{"formula": "Sn3TeS3Se2", "sg": "P3m1, no. 156", "xc": "r2SCAN+D3(BJ)", "enthalpy of formation [eV atom⁻¹]": -0.4}
{"formula": "Be2ZnHg5S8", "sg": "C2, no. 5", "xc": "HSE06", "enthalpy of formation [eV atom⁻¹]": -0.5}
{"formula": "CoAuSn", "sg": "I4/mmm, no. 139", "xc": "MACE-MPA-0 (machine-learned potential)", "enthalpy of formation [eV atom⁻¹]": 0.1}
{"formula": "Nb4Sn4BiSb3", "sg": "I4mm, no. 107", "xc": "PBEsol", "enthalpy of formation [eV atom⁻¹]": -0.1}
{"formula": "P2O3", "sg": "Cmc2_1, no. 36", "xc": "PBEsol", "enthalpy of formation [eV atom⁻¹]": -1.6, "measured": "P4O6 (P21/m): formation enthalpy = -1640.1 kJ/mol (derived using P4O10 formation enthalpy of -2983.1 kJ/mol)"}
{"formula": "VSn3S7Te", "sg": "P3m1", "xc": "r2SCAN+rVV10", "enthalpy of formation [eV atom⁻¹]": -0.6}
{"formula": "U2Fe3Si", "sg": "P6_3/mmc, no. 194", "xc": "PBEsol", "enthalpy of formation [eV atom⁻¹]": -0.4}
{"formula": "AuAlSiSe4", "sg": "I-4, no. 82", "xc": "optB88-vdW", "enthalpy of formation [eV atom⁻¹]": -0.5}